Computed values

crystal & case & theory & remark & energy to release H to an interstitial site 4.9 Å into amorphous InGa$_{3}$Zn$_{2}$O$_{8}$, Fermi level at the VBM of amorphous InGa$_{3}$Zn$_{2}$O$_{8}$ [eV] \\
\hline
Mg_Ga + H near the interface of amorphous HfO$_{2}$ on amorphous InGa$_{3}$Zn$_{2}$O$_{8}$ & 2.9 Å into the amorphous InGa3Zn2O8 from interface 1 & r2SCAN & one site in one model; its depth differs with its charge; not checked against measurements & 0.05 \\